DFT results

β-WP2(010) slab, film 11.1 angstroms in thickness / GGA-PBE / electronic DOS in a window of about ±0.2 eV centered on the Fermi energy 0.371 states/eV per atom
WC-type MoN (P-6m2), (11-20) surface, 4.3 Å film / LDA / electron work function 4.4 eV; vs lab value: MoN (phase not stated): work function = 5.33 eV (capacitor top electrode material)